Calculated properties

Q: What does HSE06 give for a Cd_Zn center in Cu9 Ge1 Zn2 (P4/mmm, #123) (1/8 substitution)?
A: The substitution energy is 0.47 eV.

Q: What does r2SCAN+rVV10 give for a Fe_Li center (site 1 of 3) in Li7 O6 Ta1 (R3, #146) (1/28 substitution) (remark: doubtful: the run may have ended in a false, metastable or unconverged electronic or spin state)?
A: The substitution energy is 4.57 eV.

Task: estimate the r2SCAN+SOC result for a Pb_Bi center (site 2 of 3) in Bi2 Sc3 Se1 (C2/m, #12) (1/12 substitution) (remark: doubtful: it includes the strain energy of another functional's geometry).
Answer: substitution energy 0.27 eV

Task: estimate the HSE06 result for a F_O center (site 1 of 3) in Ca2 Co3 O8 (C2/m, #12) (1/16 substitution).
Answer: substitution energy -1.94 eV

Task: estimate the r2SCAN result for a Si_Pt center in CuAu-type NiPt (1/16 substitution) (remark: doubtful).
Answer: substitution energy -0.90 eV

Q: What does PBEsol give for a Cu_Ni center (site 3 of 3) in Co1 Ni1 Pt2 (Cm, #8) (1/12 substitution) (remark: doubtful: it relaxed to a cell whose proportions differ from the given one's by over 8%)?
A: The substitution energy is -0.05 eV.

Task: estimate the PBEsol result for a Rh_Cu center in delafossite ScCuO2 (R-3m, #166) (1/13 substitution) (remark: doubtful).
Answer: substitution energy 2.14 eV

Task: estimate the LDA result for a Ge_P center in As3 Mg2 P1 Si2 (C2, #5) (1/4 substitution) (remark: doubtful: it includes the strain energy of another functional's geometry).
Answer: substitution energy 1.77 eV

Task: estimate the PBEsol result for a Si_Ti center (11-fold site) in ω-Ti (1/36 substitution).
Answer: substitution energy -1.25 eV

Q: What does PBEsol give for an As_N center (site 1 of 3) in C1 Hf2 N5 Zr4 (Pmmm, #47) (1/20 substitution)?
A: The substitution energy is 4.80 eV.

Task: estimate the PBEsol result for a Se_Si center in chalcopyrite CdSiAs2 (I-42d, #122) (1/10 substitution).
Answer: substitution energy 1.89 eV

Task: estimate the HSE06 result for an Al_Si center in O8 Si1 Ti3 (P2/m, #10) (1/4 substitution) (remark: doubtful: it includes the strain energy of another functional's geometry).
Answer: substitution energy 1.35 eV

Task: estimate the PBEsol result for an Al_Ga center in Ga1 Si1 Te4 (I-4, #82) (1/8 substitution).
Answer: substitution energy -0.20 eV

Q: What does r2SCAN give for an Ag_Ir center (14-fold site) in Al4 Ir2 Ni1 Ru1 (P4mm, #99) (1/8 substitution)?
A: The substitution energy is 2.60 eV.

Task: estimate the PET-MAD-S 1.6 (machine-learned potential) result for a Sb_Sn center (site 3 of 4) in La3 Ru2 Sn7 (P2/m, #10) (1/14 substitution).
Answer: substitution energy -0.14 eV

Q: What does r2SCAN give for a Pd_Cu center in Cu1 Sn1 Ti2 (P4/mmm, #123) (1/8 substitution)?
A: The substitution energy is -0.83 eV.